DFT results

At the PET-OMat-S (machine-learned potential) level, CoCu [Cm] shows an arithmetic mean of the Voigt and Reuss shear moduli of 67.14 GPa, a VRH Young's modulus of 177.5 GPa, a νH of 0.322, a longitudinal wave speed cL in a polycrystal of 5.343 km s⁻¹, a transverse sound velocity vt of the polycrystalline aggregate of 2.738 km s⁻¹ and a θD from the mean sound velocity of 406.2 K.
At the PBE+U level, EuLa3Pt2Al14 [Imm2] shows a largest single-site spin moment (m_max) of 6.710 μB.
According to PBEsol, AlBN2 [P-4m2] (-0.5% biaxial strain in the (001) plane) has a CBM effective mass of 0.43 m₀.
According to RPBE, wurtzite GaAs [P63mc] (+0.75% biaxial strain in the (0001) plane) has a lowest Γ-point phonon frequency excluding acoustic modes (imaginary reported as negative) of 54.11 1/cm.
At the PBE level, ordered Zr0.75Hf0.25S2 [R-3m] (remark: doubtful: it includes the strain energy of another functional's geometry) shows a formation energy of -1.35 eV per atom.
According to AM05, ZnMnSSe [R3m] (remark: not the ground state) has a volume of 17.4 Å³ per atom.
At the PBE+D3(BJ) level, CaO8Sb2Sr2Zn2 [I4/mmm] shows a density ρ of 5.551 g cm⁻³, a mean distance to the closest neighbouring atom of 2.138 angstrom, a length of lattice vector a of 3.805 angstrom, a unit cell dimension c of 29.65 angstrom and a mean Zn-site bond distance (CN = 4) of 1.906 angstrom.
According to GLLB-SC, ordered GaSe0.5S0.5 [P-6m2] (-2.4% biaxial strain in the (0001) plane) has a CBM effective mass of 0.64 m₀.
According to PBE0@PBE, ordered Ge2.5Si0.5N4 [I-4] (+2.4% biaxial strain in the (001) plane, other dimensions held) has a calculated band gap Eg of 3.84 eV.
At the PBE level, ordered Cd0.5Mg0.5S [R3m] (remark: without LO-TO splitting) shows a highest optical phonon frequency at Γ of 325 1/cm.
At the LDA level, ordered Cd0.25Hg0.25Zn0.5S [P3m1] (+2% biaxial strain in the (10-10) plane) shows a lowest Γ-point phonon frequency excluding acoustic modes (imaginary reported as negative) of 31.32 1/cm.
At the PBE level, O2PrSTi [P4/mmm] (remark: not the ground state) shows a mean density of states in a window of roughly ±0.2 eV centred on EF of 1.549 states/eV per atom, a DOS spin polarization near EF of 82.09 % and a largest single-site spin moment (m_max) of 2.189 μB.